## monoclinic ZrO₂(-111), hydroxylated (4.5 bridging OH per nm²), reaction O-[C3H9Si]* + MoO2Cl2 → O-MoO2Cl* + [C3H9Si]Cl at a full inhibitor layer of (dimethylamino)trimethylsilane (bound by SiMe3(NMe2) + H* → SiC3H9* + C2H7N; 3.0 per nm²), 1.33 nm² supercell, gas pressure 10 Pa
transition-state theory on HSE06-D3(BJ)//r2SCAN+rVV10 results
remark: not checked against measurements; from a constrained structure, not a true saddle; the top may be a constrained point on the way into the layer; with estimated vibrations
Arrhenius activation energy referenced to the adsorbed state at 400 °C: 0.83 eV
base-10 logarithm of the unimolecular rate constant from the adsorbed state in s⁻¹ at 400 °C: 4.8
log kb (base 10, backward reaction, s⁻¹) at 400 °C: -0.3
log10 of the reaction probability per surface collision at 400 °C: -9.7

## amorphous Al₂O₃ with 7.2 OH per 100 Å² of surface, reaction O-H* + MoO2Cl2 → O-MoO2Cl* + HCl at a full inhibitor layer of hexafluoroacetylacetone (enol) (bound by Hhfac + OH* → C5HO2F6* + H2O; 2.7 per nm²), less one molecule per cell,, 1.11 nm² supercell, gas pressure 10 Pa
transition-state theory on rev-vdW-DF2//r2SCAN+rVV10 results
remark: not checked against measurements; one patch of a glass that a learned potential made; the slab has a lower form; with estimated vibrations
Arrhenius activation energy referenced to the adsorbed state at 400 °C: 0.69 eV
base-10 logarithm of the unimolecular rate constant from the adsorbed state in s⁻¹ at 400 °C: 8.0
log kb (base 10, backward reaction, s⁻¹) at 400 °C: 11.3
log10 of the reaction probability per surface collision at 400 °C: -8.2

## clean Cu(100), reaction HfCl4 → HfCl3* + Cl*, 1.01 nm² supercell, gas pressure 10 Pa
transition-state theory on rev-vdW-DF2//r2SCAN+rVV10 results
remark: this method missed its lab check on sticking probabilities
Arrhenius activation energy referenced to the adsorbed state at 250 °C: 0.28 eV
base-10 logarithm of the unimolecular rate constant from the adsorbed state in s⁻¹ at 250 °C: 10.8
log kb (base 10, backward reaction, s⁻¹) at 250 °C: 11.5
log10 of the site-normalized forward reaction rate in s⁻¹ at 250 °C, treating the reaction as irreversible: 4.1

## amorphous HfO₂ with 6.7 OH per 100 Å² of surface, reaction OH* + BuPO3H2 → O2P(OH)Bu* + H2O (BuPO3H2 = butylphosphonic acid), 1.19 nm² supercell, gas pressure 10 Pa
transition-state theory on HSE06-D3(BJ)//r2SCAN+rVV10 results
remark: r2SCAN+rVV10 missed its lab check on sticking probabilities; a higher saddle may lie on the way; a lower path may exist; one patch of a glass that a learned potential made; with estimated vibrations
Arrhenius activation energy referenced to the adsorbed state at 250 °C: 0.17 eV
base-10 logarithm of the unimolecular rate constant from the adsorbed state in s⁻¹ at 250 °C: 11.0
log kb (base 10, backward reaction, s⁻¹) at 250 °C: 12.1
log10 of the reaction probability per surface collision at 250 °C: 0.0

## amorphous Si₃N₄ with 4.3 NH₂ and 4.3 NH per 100 Å² of surface, reaction N-H* + MoO2Cl2 → N-MoO2Cl* + HCl at a full inhibitor layer of benzenethiol (bound by PhSH + NH2* → C6H5S* + NH3; 3.4 per nm²), 1.16 nm² supercell, gas pressure 10 Pa
transition-state theory on r2SCAN+rVV10 results
remark: not checked against measurements; its edge-sharing tetrahedra may be unusually reactive; one patch of a glass that a learned potential made; the slab has a lower form; with estimated vibrations
Arrhenius activation energy referenced to the adsorbed state at 400 °C: 1.41 eV
log₁₀ of the Arrhenius prefactor for the surface reaction starting from the adsorbed state, in s⁻¹, at 400 °C: 13.2
base-10 logarithm of the unimolecular rate constant from the adsorbed state in s⁻¹ at 400 °C: 2.6
log kb (base 10, backward reaction, s⁻¹) at 400 °C: 9.6
activation energy from the local Arrhenius slope for gaseous product desorption at 400 °C: 0.33 eV
log10 A (s⁻¹) for desorption of the gaseous product at 400 °C: 15.4

## bare TiN(100), reaction MoCl5 → MoCl4* + Cl* at a full inhibitor layer of hexanethiol (bound by HexSH → C6H13S* + ½ H2; 5.6 per nm²), less one molecule per cell,, 1.78 nm² cell, gas at 10 Pa
transition-state theory on r2SCAN+rVV10 results
remark: not checked against measurements; from a constrained structure, not a true saddle; the adsorbed precursor is ionized, so this holds only at about one per cell; the inhibitors move aside, over an unknown barrier; the top may be a constrained point on the way into the layer; with estimated vibrations
Arrhenius activation energy referenced to the adsorbed state at 400 °C: 0.36 eV
log₁₀ of the Arrhenius prefactor for the surface reaction starting from the adsorbed state, in s⁻¹, at 400 °C: 12.2
base-10 logarithm of the unimolecular rate constant from the adsorbed state in s⁻¹ at 400 °C: 9.5

## amorphous SiO₂ with 4.1 OH per 100 Å² of surface, reaction [C4H7O2]* + Mo(CO)6 → [C4H7O2]Mo(CO)5* + CO at a full inhibitor layer of butanoic acid (bound by nPrCOOH + OH* → C4H7O2* + H2O; 3.4 per nm²), less one molecule per cell,, 1.45 nm² supercell, gas pressure 10 Pa
transition-state theory on ωB97M-V//r2SCAN+rVV10 results
remark: not checked against measurements; a higher saddle may lie on the way; an unconfirmed saddle; one patch of a glass that a learned potential made; the slab has a lower form; with estimated vibrations
Arrhenius activation energy referenced to the adsorbed state at 250 °C: 1.21 eV
base-10 logarithm of the unimolecular rate constant from the adsorbed state in s⁻¹ at 250 °C: 1.4
log kb (base 10, backward reaction, s⁻¹) at 250 °C: 10.0
log10 of the reaction probability per surface collision at 250 °C: -9.1

## clean Ru(0001), reaction Ru(EtCp)(NC4H4) → C11H12NRu* + H* (by C-H scission; Ru(EtCp)(NC4H4) = (ethylcyclopentadienyl)(pyrrolyl)ruthenium) at a full inhibitor layer of acetic acid (bound by AcOH → C2H3O2* + ½ H2; 7.6 per nm²), less one molecule per cell,, 1.57 nm² supercell, gas pressure 10 Pa
transition-state theory on r2SCAN+rVV10 results
remark: not checked against measurements; the top may be a constrained point on the way into the layer; with estimated vibrations
Arrhenius activation energy referenced to the adsorbed state at 250 °C: 1.48 eV
log₁₀ of the Arrhenius prefactor for the surface reaction starting from the adsorbed state, in s⁻¹, at 250 °C: 12.6
base-10 logarithm of the unimolecular rate constant from the adsorbed state in s⁻¹ at 250 °C: -1.6
log kb (base 10, backward reaction, s⁻¹) at 250 °C: 7.8
log10 of the reaction probability per surface collision at 250 °C: -14.5

## amorphous InGaZnO₄ with 6.9 OH per 100 Å² of surface, reaction [C4H9S]* + HfCl4 → Cl* + [C4H9S]HfCl3 at a full inhibitor layer of butanethiol (bound by BuSH + OH* → C4H9S* + H2O; 5.2 per nm²), 1.16 nm² supercell, gas pressure 10 Pa
transition-state theory on optB88-vdW//r2SCAN+rVV10 results
remark: not checked against measurements; from a constrained structure, not a true saddle; one patch of a glass that a learned potential made; the slab has a lower form; with estimated vibrations
Arrhenius activation energy referenced to the adsorbed state at 250 °C: 0.27 eV
base-10 logarithm of the unimolecular rate constant from the adsorbed state in s⁻¹ at 250 °C: 10.6
log10 of the reaction probability per surface collision at 250 °C: -3.7

## clean Pt(111), reaction HfCl4 → HfCl3* + Cl* at a full inhibitor layer of acetic acid (bound by AcOH → C2H3O2* + ½ H2; 7.2 per nm²), less one molecule per cell,, 1.67 nm² supercell, gas pressure 10 Pa
transition-state theory on r2SCAN+rVV10 results
remark: not checked against measurements; an inhibitor lifts off the surface, over an unknown barrier; includes a rearrangement of the surface; the inhibitors move aside, over an unknown barrier; with estimated vibrations
Arrhenius activation energy referenced to the adsorbed state at 250 °C: 0.16 eV
log₁₀ of the Arrhenius prefactor for the surface reaction starting from the adsorbed state, in s⁻¹, at 250 °C: 13.1
base-10 logarithm of the unimolecular rate constant from the adsorbed state in s⁻¹ at 250 °C: 11.6
log kb (base 10, backward reaction, s⁻¹) at 250 °C: 7.7
log10 of the site-normalized forward reaction rate in s⁻¹ at 250 °C, treating the reaction as irreversible: 4.1

## clean W(110), reaction MoOF4 → MoF4* + O* at a full inhibitor layer of bis(dimethylamino)dimethylsilane (bound by SiMe2(NMe2)2 → SiC4H12N* + C2H6N*; 1.3 per nm²), 1.48 nm² supercell, gas pressure 10 Pa
transition-state theory on rev-vdW-DF2//r2SCAN+rVV10 results
remark: not checked against measurements; from a constrained structure, not a true saddle; the top may be a constrained point on the way into the layer; with estimated vibrations
Arrhenius activation energy referenced to the adsorbed state at 400 °C: 0.28 eV
base-10 logarithm of the unimolecular rate constant from the adsorbed state in s⁻¹ at 400 °C: 11.5
log kb (base 10, backward reaction, s⁻¹) at 400 °C: 2.0
log10 of the reaction probability per surface collision at 400 °C: -0.3

## clean Co(0001), reaction [C2H5O]* + MoO2Cl2 → Cl* + [C2H5O]MoO2Cl at a full inhibitor layer of ethanol (bound by EtOH → C2H5O* + ½ H2; 5.4 per nm²), 1.47 nm² supercell, gas pressure 10 Pa
transition-state theory on optB88-vdW//r2SCAN+rVV10 results
remark: not checked against measurements; from a constrained structure, not a true saddle; the adsorbed precursor is ionized, so this holds only at about one per cell; the top may be a constrained point on the way into the layer; with estimated vibrations
Arrhenius activation energy referenced to the adsorbed state at 400 °C: 0.60 eV
base-10 logarithm of the unimolecular rate constant from the adsorbed state in s⁻¹ at 400 °C: 8.3

## amorphous TiO₂ with 4.1 OH per 100 Å² of surface, reaction O-H* + HfI4 → O-HfI3* + HI, 1.46 nm² supercell, gas pressure 10 Pa
transition-state theory on r2SCAN+rVV10 results
remark: this method missed its lab check on sticking probabilities; one patch of a glass that a learned potential made
Arrhenius activation energy referenced to the adsorbed state at 250 °C: 0.50 eV
log₁₀ of the Arrhenius prefactor for the surface reaction starting from the adsorbed state, in s⁻¹, at 250 °C: 12.9
base-10 logarithm of the unimolecular rate constant from the adsorbed state in s⁻¹ at 250 °C: 8.0
log kb (base 10, backward reaction, s⁻¹) at 250 °C: 11.0
log10 of the reaction probability per surface collision at 250 °C: 0.0

## H-terminated Si₀.₅Ge₀.₅(100)-(2×1) (one H per dimer atom), reaction Si2H6 → SiH2(SiH3)* + H* (opening one of the surface's Si-Ge bonds), 1.22 nm² supercell, gas pressure 10 Pa
transition-state theory on HSE06-D3(BJ)//r2SCAN+rVV10 results
remark: r2SCAN+rVV10 missed its lab check on sticking probabilities; one random arrangement of the alloy; with estimated vibrations
Arrhenius activation energy referenced to the adsorbed state at 250 °C: 2.06 eV
base-10 logarithm of the unimolecular rate constant from the adsorbed state in s⁻¹ at 250 °C: -7.0
log kb (base 10, backward reaction, s⁻¹) at 250 °C: -7.2
log10 of the reaction probability per surface collision at 250 °C: -18.3

## amorphous Ta₂O₅ with 4.7 OH per 100 Å² of surface, reaction O-H* + MoCl5 → O-MoCl4* + HCl at a full inhibitor layer of acetylacetone (enol) (bound by Hacac + OH* → C5H7O2* + H2O; 3.1 per nm²), less one molecule per cell,, 1.27 nm² supercell, gas pressure 10 Pa
transition-state theory on HSE06-D3(BJ)//r2SCAN+rVV10 results
remark: not checked against measurements; one patch of a glass that a learned potential made; the slab has a lower form; with estimated vibrations
Arrhenius activation energy referenced to the adsorbed state at 400 °C: 0.65 eV
base-10 logarithm of the unimolecular rate constant from the adsorbed state in s⁻¹ at 400 °C: 8.3
log kb (base 10, backward reaction, s⁻¹) at 400 °C: 5.1
log10(k_des/s⁻¹) of the gaseous product at 400 °C: 13.0
log10 of the reaction probability per surface collision at 400 °C: 0.0

## Ge(100)-(2×1), with one H on each dimer atom, reaction PH3 → PH2* + H*, 1.28 nm² cell, gas at 10 Pa
transition-state theory on r2SCAN+rVV10 results
remark: this method missed its lab check on sticking probabilities
Arrhenius activation energy referenced to the adsorbed state at 250 °C: 1.34 eV
log₁₀ of the Arrhenius prefactor for the surface reaction starting from the adsorbed state, in s⁻¹, at 250 °C: 11.6
base-10 logarithm of the unimolecular rate constant from the adsorbed state in s⁻¹ at 250 °C: -1.3
log kb (base 10, backward reaction, s⁻¹) at 250 °C: 0.5
log10 of the site-normalized forward reaction rate in s⁻¹ at 250 °C, treating the reaction as irreversible: -9.8